First-principles data

- amorphous oxide of In and Ga in the atomic ratio 1:1, O atom (bonded to 2 In and 1 Ga at 1.81 to 2.17 Å), defect-free quenched configuration #5: LAK on r2SCAN geometries (remark: such values missed their lab check; a learned potential made the glass) ¹⁷O quadrupole coupling constant (C_Q) 4.62 MHz
- amorphous oxide with a metal composition of In:Ga:Zn = 1:3:2, O atom (bonded to 2 Ga and 2 Zn; to 2 Ga and 1 Zn without the defect; 3.92 Å from the defect) at an O vacancy holding two H (charge +2; as one H on metal and a hydroxyl; the missing O was bonded to 2 Ga and 2 Zn; nearest metals Zn at 1.5 Å, Ga at 1.9 Å, Zn at 2.2 Å, Ga at 2.3 Å and Ga at 3.3 Å): LAK on r2SCAN geometries (remark: such values missed their lab check; a learned potential made the glass) ¹⁷O quadrupole coupling constant (C_Q) 2.40 MHz